Computed values

* amorphous SiO2 with 4.1 OH per nm², reaction O-H* + O-InCl2* → (O)2InCl* + HCl (later ligand exchange; following O-H* + InCl3 → O-InCl2* + HCl; the grafted In is bonded to one O and one OH of the surface), 1.45 nm² cell: HSE06-D3(BJ)//r²SCAN+rVV10 (remark: r2SCAN+rVV10 missed its lab check on barriers; may be largely strain; one patch of a glass that a learned potential made; the saddle may be that of another motion) activation energy Ea 1.53 eV, Ea,rev (from adsorbed products) 0.09 eV, overall barrier height including desorption, max(Ej − Ei) over all states i and later states j 1.70 eV
* hydrogen-terminated Ge(110) surface, reaction GeH3SiH3(g) + H* → SiH3* + GeH4(g) (exchange with a surface group; the two bonds swap partners) at a surface Ge atom, 1.36 nm² surface cell: transition-state theory on ωB97M-V//r²SCAN+rVV10 with a CCSD(T) cluster correction (remark: not checked against measurements) log10 of the reaction rate per free site in s⁻¹ from the gas at 1 Torr and 300 °C -18.3, log10 of the reaction rate per free site in s⁻¹ from the gas at 1 Torr and 400 °C -15.2, log10 of the reaction rate per free site in s⁻¹ from the gas at 1 Torr and 500 °C -12.9, lg(k/s⁻¹), adsorbed state → TS, at 300 °C -9.7, lg(k/s⁻¹), adsorbed state → TS, at 400 °C -6.4, lg(k/s⁻¹), adsorbed state → TS, at 500 °C -3.9
* gas-phase protolysis Ta((CH3)3CN)(N(CH3)2)3 + (CH3)3CNH2 → Ta((CH3)3CNH)((CH3)3CN)(N(CH3)2)2 + HN(CH3)2: ωB97X-D3(BJ) distance between the newly bonded Ta and N atoms in the first product 2.02 Å, Mayer bond order of the new Ta-N bond in the first product 1.06, q_Hirshfeld(Ta) in product 1 0.67 e, d(H–N) of the new bond in the second product 1.01 Å, MBO of the newly formed H–N bond in product 2 0.98
* WF6 on sphalerite-type ZnS(110) with one H2S per top Zn, a third of which are split into SH and H, molecularly adsorbed at 0.82 per nm²: r²SCAN+rVV10 Q_Bader(adsorbate), net -0.05 e, vacuum level shift ΔE_vac due to adsorption -0.07 eV
* an O vacancy with added H near the interface of monoclinic HfO2(001) on amorphous SiO2, 0.6 Å into the amorphous SiO2 from interface 1: hybrid DFT (HSE06) (remark: one site in one model; a metastable level; the passivant doesn't stay bonded at the defect; this method missed its lab check) defect level (+2/+1) measured from the valence band edge of monoclinic HfO2 1.76 eV
* clean TiN(100) surface, surface Ti atom (bonded to 5 N, and to Cl of the adsorbate; 0.1 Å below the adsorbate-free surface's top heavy atom; one of 3 alike) beside reacted PCl3 (split into Cl2P (on Ti) and Cl (on Ti)), at a coverage of 0.86/nm²: r²SCAN on r²SCAN+rVV10 geometries (remark: other products may be lower) net Bader charge of the titanium atom in the ground state 1.87 e, Q_Bader of Ti (final state, incl. core-hole charge) 1.49 e, range (max − min) of Ti 2p3/2 shifts over like atoms in the initial-state approximation 0.32 eV
* InGaZnO4 in P2/m, W on In's site next to interstitial O, with its cations ordered, on the In site with 6 O neighbours at a mean 2.19 Å, net spin 1 μB at charge +2 and 0 μB at charge +1, in a metastable form at charge +2: DD-r²SCAN (remark: one charge is never the lowest (negative U); the carrier changes its orbital on the way; such barriers missed their lab check, and real ones can be far lower) classical barrier to electron trapping by the defect in charge state +2, from configuration-coordinate curves 0.21 eV, activation barrier for capture of an electron at charge +2, Marcus model 0.28 eV, Marcus barrier for hole capture in charge state +1 0.04 eV
* ordered Hf0.5Zr0.5O2 in Pc, defect pair of hydrogen in an interstitial position and a tungsten atom occupying a hafnium lattice site (H_i–W_Hf), polar orthorhombic phase, Hf and Zr in alternate (001) planes, charge -1, spin 1, about C1 symmetry, nucleus: W with 1 H at 1.70 Å and 6 O at 2.05 to 2.20 Å, part of the defect and with the most spin: hybrid DFT (HSE06) atomic spin population (Voronoi partitioning) 1.461 electrons, site-projected net spin of s character (PAW sphere) 0.083 electrons, spin-up minus spin-down p occupation in the atom's PAW sphere 0.005 electrons, d-orbital spin population in the atom's PAW sphere 1.427 electrons, f component of the site's PAW-sphere spin magnetisation 0.001 electrons
* clean Ir(111), band of the C-H stretch of CH3 bonded to N (the 2nd highest in wavenumber of 3 such; one mode per cell) at the reacting site before the step NMe2* + H* → HNMe2 (earlier: HNMe2 dissociates at a bond to H), cell area 1.0 nm²: DFT-PBEsol (remark: such values missed their lab check in r2SCAN+rVV10) harmonic normal-mode frequency 2722 cm^-1
* β-Ga2O3, defect pair of lithium in an interstitial position and a lithium atom occupying a gallium lattice site (Li_i–Li_Ga), charge 0, spin 1/2, on the Ga site with 4 O at a mean 1.84 Å, about C1 symmetry, nucleus: O with 3 Ga at 1.85 to 1.99 Å, 2.5 Å from the atom with the most spin: PBEsol on HSE06 geometries (remark: a lower, rearranged state exists) ¹⁷O hyperfine coupling (Axx + Ayy + Azz)/3 -23.0 MHz, uniaxial hyperfine constant b of the oxygen-17 nucleus (A∥ = a + 2b) -30.0 MHz, electric quadrupole interaction constant eQV_zz/h of O-17 2.51 MHz, atomic spin population (Voronoi partitioning) 0.186 electrons
* Zn on Sn's site beside a vacancy of S in free-standing monolayer 1T-SnS2: hybrid DFT (HSE06) (remark: such values missed their lab check) transition level ε(-/0) measured from the VBM 2.62 eV, transition level ε(-/0) measured down from the CBM -0.10 eV, ε(0/-1) vs. vacuum -4.82 eV, transition level ε(2-/-) measured from the VBM 2.90 eV, transition level ε(2-/-) measured down from the CBM -0.38 eV, ε(-1/-2) vs. vacuum -4.54 eV
* cubic InAs in F-43m, tin atom occupying an arsenic lattice site (Sn_As), charge state +1, 2 unpaired electrons, free-carrier scattering neglected, defect concentration 1 × 10²⁰ cm⁻³, T = 300 K, RTA: r²SCAN + T-matrix and Boltzmann transport (remark: this method missed its lab check on dopants that give free carriers; the defect's scattering is probably a little low; leaves out scattering by the defect's spin or reorientation; rough, as its electronic state depends on the k-points; the host's gap nearly or wholly closes in this functional; sensitive to a small gap between the defect's levels) phonon frequency f_50 at 50% of the accumulated κph 0.82 THz, phonon mean free path at 50% cumulative thermal conductivity 380 nm